Simulation summary

Q: What does PBEsol ΔSCF on r²SCAN+rVV10 geometries give for a surface O atom (bonded to Si, and to Hf of the adsorbate; 1.0 Å below the adsorbate-free surface's top heavy atom) beside reacted Hf(OiPr)4 (split into C9H21HfO3 (on O) and C3H7O (on Si)) on amorphous SiO2 with 4.1 Si-CH3 per nm² (coverage 0.34 per nm²) (remark: its lab check passed, but had no case like this; one small patch, and a learned potential made the glass; other products may be lower)?
A: The core-level O 1s binding energy (from the vacuum level of the adsorbate-free surface, calibrated to one measured line) is 535.98 eV and the core-level O 1s binding-energy shift (relative to the substrate's own line) is -1.32 eV.

Q: What does HSE06 ΔSCF on r²SCAN+rVV10 geometries give for a surface O atom (bonded to 2 H and Hf; donating an H bond to O; 0.1 Å below the adsorbate-free surface's top heavy atom) beside reacted SiI4 (split into I3Si (on O) and I (on Hf)) on amorphous HfO2 with 6.7 OH groups/nm² (coverage 0.84 per nm²) (remark: its lab check passed, but had no case like this; one small patch, and a learned potential made the glass; other products may be lower)?
A: The core-level O 1s binding energy (from the vacuum level of the adsorbate-free surface, calibrated to one measured line) is 538.54 eV and the core-level O 1s binding-energy shift (relative to the substrate's own line) is 4.19 eV.

Task: estimate the r²SCAN ΔSCF on r²SCAN+rVV10 geometries result for an O atom (bonded to Mo, and to Zn of the surface; one of 2 alike) of intact adsorbed MoO2Cl2 on fluorinated wurtzite ZnO(10-10) with 11.9 F per nm² (coverage 0.75 per nm²) (remark: its lab check passed, but had no case like this; the surface is metastable, as it has a lower form; partly dissociated, with a bond stretched by over 18%; at best metastable, as a reacted form is lower; a bond of the surface opens).
Answer: core-level O 1s binding energy (from the vacuum level of the adsorbate-free surface, calibrated to one measured line) 537.56 eV, core-level O 1s binding-energy shift (relative to the substrate's own line) 0.38 eV, initial-state part of the O 1s shift (relative to the substrate's own line) 0.51 eV and final-state (screening) part of the O 1s shift (relative to the substrate's own line) -0.13 eV